formula & symmetry & case & theory & remark & result \\
\hline
LaTiSb2 & P4/nmm & neutral La vacancy, 32-atom cell, from the pure elements & PBEsol & doubtful & defect formation enthalpy ΔH_f 3.94 eV \\
In₂Ga₃AsSb₄ & Imm2, no. 44 & - & r²SCAN+SOC & doubtful: it includes the strain energy of another functional's geometry & formation enthalpy -0.24 eV per atom \\
Fe₃Co₂(101) & P4/mmm, no. 123 & 11.0-Å-thick slab & PBEsol & - & surface energy 3.07 J m⁻² \\
RhAsP & P21 & (100) surface, 16.2 Å film & TASK & - & ionization potential (IP) 5.11 eV \\